Calculated properties

Al on Si's site with added H near the interface of nitrided SiO2 on 4H-SiC(11-20), depth 2.1 Å in 4H-SiC, interface 1 by HISS (remark: one site in one model; shallow levels aren't counted; its depth differs with its charge) → stable net charge throughout the forbidden gap of the 4H polytype of SiC 0.00 e